Fe2IrB2 (space group No. 127), (211) facet / DFT (r2SCAN) / surface energy σ: 2.2 J m⁻²
Ca3Ag3Zn8 (space group Immm), (010) surface / r2SCAN+rVV10 / surface energy σ: 1.1 J m⁻²
La7LuTa8O8N16 (space group No. 8), (010) facet / DFT (r2SCAN) (remark: may be polar) / surface energy σ: 1.9 J m⁻²
chromium arsenate (CrAsO4) (space group No. 109), (110) facet / r2SCAN+U / surface energy σ: 1.1 J m⁻²
K2Ti8O17 (space group No. 12), (110) facet / r2SCAN+U / surface energy σ: 0.8 J m⁻²
K2Sb4S7 (space group No. 15), (11-1) facet / r2SCAN+rVV10 / surface energy σ: 0.3 J m⁻²
YSb15Br48 (space group No. 8), (001) facet / r2SCAN+rVV10 / surface energy σ: 0.1 J m⁻²
MnGaGe (space group No. 129), (111) facet / DFT (r2SCAN) / surface energy σ: 0.9 J m⁻²
Sr2Rh3Zn (space group R-3m), (11-23) surface / DFT (r2SCAN) / surface energy σ: 1.1 J m⁻²
Sc5Ga2Sb (space group No. 63), (011) facet / r2SCAN+rVV10 / surface energy σ: 1.5 J m⁻²
LiAl31 (space group No. 221), (110) facet / DFT (r2SCAN) / surface energy σ: 1.1 J m⁻²
AgAlTeS (space group No. 9), (20-1) facet / r2SCAN+rVV10 / surface energy σ: 0.5 J m⁻²
TiBe8Sn7As16 (space group No. 82), (101) facet / DFT (r2SCAN) (remark: may be polar) / surface energy σ: 0.9 J m⁻²
Mg2Zn11 (space group No. 200), (111) facet / DFT (r2SCAN) / surface energy σ: 0.9 J m⁻²
AgFeV2O7 (space group P-1), (010) surface / r2SCAN+U / surface energy σ: 0.4 J m⁻²
Ni7PdSi8 (space group P-1), (20-1) surface, no spin / DFT (r2SCAN) / surface energy σ: 1.8 J m⁻²
Sr3Pd2Bi3 (space group Cmcm), (010) surface / DFT (r2SCAN) / surface energy σ: 0.5 J m⁻²
VMnCoGa (space group No. 215), (100) facet / DFT (r2SCAN) / surface energy σ: 2.1 J m⁻²
Co2NiGe2 (space group No. 51), (011) facet / DFT (r2SCAN) / surface energy σ: 1.7 J m⁻²
Ti2Ni3Ge (space group No. 194), (0001) facet / DFT (r2SCAN) / surface energy σ: 1.9 J m⁻²
Cu4AgZn5 (space group No. 123), (001) facet / DFT (r2SCAN) / surface energy σ: 1.1 J m⁻²
Mg2Ni3P (space group No. 166), (02-21) facet, spin polarisation off / r2SCAN+rVV10 / surface energy σ: 1.8 J m⁻²
Ti6BN3 (space group No. 11), (20-1) facet / DFT (r2SCAN) / surface energy σ: 2.0 J m⁻²
Ag8CoSn3Te4S8 (space group Fmm2), (111) surface / DFT (r2SCAN) / surface energy σ: 0.4 J m⁻²